MnPt₂Ni₂ [C2/m] by SevenNet-0 (machine-learned potential) (remark: not the ground state) → bulk modulus 146 GPa
RhIn₂ [Cmc2₁] by MACE-MPA-0 (machine-learned potential) → bulk modulus 73 GPa
PbSc₂RuO₆ [R3] by GGA-PBEsol → bulk modulus 153 GPa
LaGe₂TaO₈ [I-4m2] by GGA-PBEsol → bulk modulus 181 GPa
TaCo₂P₂ [P-3m1] by HSE06 → bulk modulus 240 GPa
ordered Ba₀.₅Sr₀.₅CuCrAs₂ [C222] by GGA-PBEsol → bulk modulus 64 GPa
Cu₂HgSiSe₂Te₂ [Fmm2] by GGA-PBEsol → bulk modulus 61 GPa
TiTaNb₂ [Pmmm] by HSE06 → bulk modulus 170 GPa
ordered Mg₀.₅Hg₀.₂₅Zn₀.₂₅Se [P-4m2] by GGA-PBEsol → bulk modulus 52 GPa
ZrMo₃B₄ [Pmm2] by PET-OMat-S (machine-learned potential) → bulk modulus 250 GPa
Y3Co2Ga [P4/mmm] by GGA-PBEsol → bulk modulus 83 GPa
Ti₂Ru₃P₂ [R3m] by PET-MAD-S 1.6 (machine-learned potential) → bulk modulus 195 GPa
VRh [Cmcm] by MACE-MPA-0 (machine-learned potential) → bulk modulus 199 GPa
In₂GaAsBi₂ [I-4m2] by LDA → bulk modulus 47 GPa
ScYAl₂N₄ [P2/m] by GGA-PBEsol → bulk modulus 215 GPa
ordered Sn₀.₆Si₀.₄ [Imm2] by PET-OMAD-S (machine-learned potential) → bulk modulus 53 GPa
Rb₂Ca₂SbBi [P4mm] by GGA-PBEsol → bulk modulus 18 GPa
Sr2ZnGa3 [Pmm2] by PET-OMAD-S (machine-learned potential) → bulk modulus 41 GPa
ZrGaAl [P4/nmm] by GGA-PBEsol → bulk modulus 114 GPa
NbMo2 [Cmcm] by GGA-PBEsol → bulk modulus 247 GPa
InAl₃NSb₃ [R3m] by HSE06 (remark: doubtful: the cell is unstable against strain in DFT) → bulk modulus 66 GPa
BaNbNO2 [P4mm] by PET-OMAD-S (machine-learned potential) → bulk modulus 117 GPa
K4Be4AsP3 [Imm2] by HSE12 → bulk modulus 48 GPa
LaCu₂Ga₃ [P6/mmm] by HISS → bulk modulus 93 GPa
MgLaZn₂Ga [I-4m2] by PET-OMat-S (machine-learned potential) → bulk modulus 58 GPa
HfVAl₆ [P4/mmm] by HSE06 → bulk modulus 121 GPa
ordered Na₀.₅Li₁.₅SrO₂ [Cm] by r²SCAN → bulk modulus 76 GPa
Rb4IBr3F4 [Amm2] by HISS → bulk modulus 19 GPa
Hf₄AuGa [I422] by PET-MAD-S 1.6 (machine-learned potential) → bulk modulus 117 GPa
NaGaSnS4 [I-4] by GGA-PBEsol → bulk modulus 21 GPa
NaScIn₂Cl₆ [R3] by HSE06 → bulk modulus 16 GPa
ordered Ba₀.₅Ca₀.₅Se [P4/mmm] by PET-OMAD-S (machine-learned potential) → bulk modulus 45 GPa